Calculated properties

1. Ag (Fm-3m), (110) surface, 4.4 Å film: EAM (force field) surface formation energy 1.03 J/m²; vs measured: Ag (Fm-3m): mean surface energy = 1.12 J/m² (solid at melting point)
2. CoCu (11-20) (P-6m2, #187), 4.9 Å film: DFT (PBEsol) surface formation energy 2.34 J/m²
3. N2TiZr (11-20) (P-6m2, #187), 6.1 Å film: PET-OMat-S (machine-learned potential) surface formation energy 2.02 J/m²
4. ReSi (P213), (001) surface, 7.1 Å film: PET-OMAD-S (machine-learned potential) surface formation energy 2.57 J/m²
5. L12 Ag3Mg (111) (Pm-3m, #221), 9.4 Å film: DFT-LDA (remark: doubtful: it includes the strain energy of another functional's geometry) surface formation energy 1.15 J/m²
6. PtNiAl2 (Pmmm), (110) surface, 10.6 Å film: MACE-MPA-0 (machine-learned potential) surface formation energy 1.22 J/m²
7. Ti3CN2 (P-3m1), (10-10) surface, 10.5 Å film: DFT-LDA (remark: doubtful: it includes the strain energy of another functional's geometry) surface formation energy 3.49 J/m²
8. Cl4CsK3 (11-20) (R-3m, #166), 4.6 Å film: DFT (PBE) surface formation energy 0.19 J/m²
9. HfSi2Ti (010) (P21/m, #11), 5.5 Å film: PET-OMat-S (machine-learned potential) surface formation energy 1.81 J/m²
10. monoclinic strontium zinc tungstate (010), 8.4 Å film: CHGNet 0.3.0 (machine-learned potential) surface formation energy 0.90 J/m²
11. zirconium silicon selenide (100) (P4/nmm, #129), 3.6 Å film: r2SCAN meta-GGA surface formation energy 1.01 J/m²
12. AgHF2 (R-3m), (11-20) surface, 7.4 Å film: DFT (PBE) (remark: doubtful: it includes the strain energy of another functional's geometry) surface formation energy 0.15 J/m²